Compound, System, Functional, Remark, Result
R3m InGaZnO4 with 11.1% of the Zn atoms replaced by As (1.4×10²¹ cm⁻³), "Ga/Zn layered crystal (distinct Ga and Zn layers), neutral dopant superlattice, pristine r2SCAN lattice constants, dopant site symmetry 1, without spin-orbit coupling", TASK on r2SCAN geometries, "not checked against measurements; another form is close in energy, and other methods may prefer it", theoretical mean energy of the in-gap impurity band above the valence band maximum 0.84 eV; theoretical in-gap impurity band minimum (energy above the VBM) 0.67 eV; theoretical upper edge of the in-gap impurity band relative to the VBM 0.89 eV; filling fraction of the dopant-induced band in the gap 100 %; As-projected weight of the in-gap impurity band 19 %; projection of the in-gap impurity band onto the atoms adjacent to As 62 %
amorphous Ga-Zn oxide (Ga:Zn = 1:1), "O atom (bonded to 1 Ga and 3 Zn; 3.43 Å from the defect) at an O vacancy (charge 0; the missing O was bonded to 2 Ga and 1 Zn; nearest metals Ga at 1.2 Å, Ga at 1.6 Å, Zn at 2.1 Å, Zn at 2.8 Å and Ga at 3.2 Å)", r2SCAN meta-GGA, not checked against measurements; a learned potential made the glass; with the core hole its sign may differ, "O 1s binding energy shift in the initial-state approximation, relative to the O mean in the pristine film 0.47 eV; O 1s BE shift (initial state only, same atom, defective minus pristine) 0.05 eV"
Si vacancy near the HfO2/Si(001) interface, "3.0 Å into the Si from interface 2, the lower (001) face of Si against HfO2, at a site bonded to 4 Si", r2SCAN meta-GGA, one site in one model; a broken-symmetry spin state; the same calculation in HSE06 missed its lab check, effective correlation energy U_eff at charge state -1 0.48 eV
the reaction SiF4* → SiF3* + F* on Si-terminated PtSi(011) (axes b < a < c) precovered with 10.1 Si per nm², 1.58 nm² cell, r2SCAN+rVV10//rev-vdW-DF2, the same calculation in rev-vdW-DF2 missed its lab check on clean surfaces' barriers, Ea from the adsorbed reactant 0.87 eV; activation barrier for the back reaction starting from separately adsorbed products 1.58 eV; transition-state energy referenced to the vapour-phase reactant 0.58 eV
amorphous phase of In-Ga-Zn-O with 10:1:1 cation stoichiometry, "In atom (with a share of the trapped electrons; neighbours O at 2.11, 2.15, 2.17 and 2.23 Å; nearest metal In at 2.93 Å; 2.76 Å from the defect) at interstitial H (charge -1; as a hydroxyl; nearest metals In at 2.5 Å, In at 2.7 Å, In at 2.8 Å, Ga at 2.8 Å and Ga at 2.9 Å)", r2SCAN ΔSCF, "not checked against measurements; a learned potential made the glass; it may ionize in a larger cell; metals trap two of the electrons, and in HSE06 such forms are almost never as stable as charge +1; without the cell's charged background, about 0.2 eV higher per unit of positive charge", In 3d core-level binding energy shift relative to the In average in the defect-free film -0.31 eV
an adatom of Fe on free-standing monolayer h-BN, -, rev-vdW-DF2, not checked against measurements, binding energy of the free neutral atom to the sheet (positive if bound) 0.31 eV
reaction Co(iPr-amd)2(g) + 8 O3(g) → Co(s) + 12 CO2(g) + 4 HCN(g) + 15 H2(g), "iPr-amd: N,N'-diisopropylacetamidinate", ωB97M-V with measured sublimation enthalpies, this method missed its lab check, reaction enthalpy at 298 K -55.41 eV
the reactant complex of the gas-phase protolysis WOCl4 + CH3CH2OH → WO(CH3CH2O)Cl3 + HCl, singlet, ωB97M-V//ωB97X-D3(BJ), not checked against measurements, enthalpy relative to the separated reactants at 298 K -78.9 kJ mol⁻¹